Computed values

Calculations on H in an interstitial position complexed with N on the O site in sinoite (Si2N2O) (charge +1, spin 1/2, about Cs symmetry, nucleus: Si with 1 O at 1.62 Å and 3 N at 1.71 to 1.74 Å, 3.64 Å from the atom with the most spin, mean of 2 alike) with PBEsol on HSE06 geometries yield a spin-up minus spin-down electron count in the atom's Voronoi cell of 0.000 electrons.
With ωB97M-V//ωB97X-D3(BJ), we obtain for the gas-phase ion-pair formation e⁻ + IrMe(CO)3 → Ir(CO)3⁻ + CH3⁺ + e⁻ (remark: not checked against measurements) a thermochemical threshold Eth(0 K) of 10.16 eV.
Calculations on a neutral vanadium vacancy in VSi2 (space group P6_222) (reference state for the removed atom: pure V) with PBEsol on rescaled r2SCAN geometries (remark: not checked against measurements) yield an E_form of 3.22 eV.
With r2SCAN-D4//ωB97X-D3(BJ), we obtain for gaseous CF2ICF2I (name: tetrafluoro-1,2-diiodoethane) (remark: this method's mean absolute error is over its lab check's limit) an ionisation energy (vertical) of 9.40 eV.
Calculations on Cd-substituted polar orthorhombic HfO2 with Cd on 3.12% of cation sites and 1.56% of the O sites vacant to compensate it (fully relaxed Hf31CdO63 supercell, one special quasi-random structure) with r2SCAN+rVV10 yield an effective coordination number of cadmium of 5.7, an average bond length of Cd of 2.272 angstrom, an effective coordination number of hafnium of 6.7, an average bond length of Hf of 2.128 angstrom, an effective coordination number of oxygen of 3.4 and an average bond length of O of 2.129 angstrom.
With RPBE//rev-vdW-DF2, we obtain for SiHF2_ad → SiHF_ad + F_ad on IrSi (011) (Si-terminated, axes b < a < c) (remark: not checked against measurements) an energy of reaction with all species adsorbed separately of -0.24 eV.
With detailed balance with unit sticking on r2SCAN+rVV10//rev-vdW-DF2, we obtain for adsorbed CH3C(CH3)C(CH3)CH3 on Ru(10-15) (remark: the same calculation in rev-vdW-DF2 missed its lab check on binding energies) a log10 of the desorption rate constant in s⁻¹ at 200 °C of -6.3, a log10 of the desorption rate constant in s⁻¹ at 300 °C of -2.0 and a log10 of the desorption rate constant in s⁻¹ at 400 °C of 1.0.
Calculations on Bi-substituted polar orthorhombic Hf0.5Zr0.5O2 with Bi on 18.8% of cation sites and 4.69% of the O sites vacant to compensate it (fully relaxed Hf13Zr13Bi6O61 supercell, one special quasi-random structure) with r2SCAN+rVV10 (remark: not checked against measurements) yield a cell parameter a of 5.307 angstrom, a lattice constant b of 5.119 angstrom and a unit-cell edge c of 5.156 angstrom.
With RPBE//rev-vdW-DF2, we obtain for Mo(N(CH3)2)4 adsorbed on Mo(110) precovered with 11.4 H per nm² (1.75 nm² surface supercell) (remark: the same calculation in rev-vdW-DF2 missed its lab check on clean surfaces) an adsorption energy, with more negative values meaning stronger binding of 0.43 eV.
Calculations on the gas-phase reaction Al(CH3CH(CH3)O)(CH3)2 + SiH(OSiH3)3 → AlH(CH3CH(CH3)O)(CH3) + Si(CH3)(OSiH3)3 (second reactant: a molecular model of a hydride; surface modeled: silica) with r2SCAN-D4//ωB97X-D3(BJ) (remark: not checked against measurements) yield a H(TS) − H(separated reactants) at 298 K on the singlet (S = 0) surface of 70.6 kJ/mol.
With r2SCAN+rVV10, we obtain for a freestanding ZrO2 membrane with (101) faces and 8 cation layers, derived from the polar oIII polymorph (Pca2_1) (top and bottom surfaces each with 2 adsorbed H2O per 37 Å² cell, polar direction c) (remark: not checked against measurements; it may have no barrier to the lower form; sensitive to the arrangement of H; only metastable; the k-mesh can miss a band edge) a χ (bulk CBM, P⁺ surface) of 0.59 eV and an E_vac − E_CBM(bulk) at the negative polar face of 2.54 eV.
With TASK, we obtain for Ag (remark: not checked against measurements) a resistivity–mean free path product, constant-λ approximation of 8.49 ×10⁻¹⁶ Ω m².
With HSE06 hybrid DFT, we obtain for Bi on Ga's site in free-standing monolayer GaSe (remark: such sites, shapes and spins missed their lab check) a total spin magnetization for charge state -2 of 0.0 μB, a distance from Bi to the nearest Ga atom, charge state q = -2 of 2.63 angstrom and a Bi Bader charge, charge state -2 of 0.18 e.
With HSE06 hybrid DFT, we obtain for AlN (wurtzite), In content 25% of all cation sites, adjacent basal planes filled in turn by In (no applied stress or strain, modeled with an Al36In12N48 cell) (remark: the same calculation in r2SCAN+rVV10 missed its lab check) a square of the thickness-mode electromechanical coupling factor kt of 4.4 %.
Calculations on Cu in an interstitial position complexed with a B atom occupying a Si lattice site in quartz (SiO2) (space group P3_221) (charge +1, C1 symmetry, local vibrational mode: the 3rd highest of 3, in a phonon gap) with r2SCAN meta-GGA (remark: its lab check passed, but had no case like this) yield a harmonic vibrational frequency shift on substituting ¹⁰B for the defect's ¹¹B of 7.4 cm⁻¹.
Calculations on the gas-phase dissociative ionization e⁻ + AlMeCl → AlMe⁺ + Cl + 2 e⁻ with r2SCAN-D4//ωB97X-D3(BJ) (remark: not checked against measurements) yield a thermochemical threshold Eth(0 K) of 11.50 eV.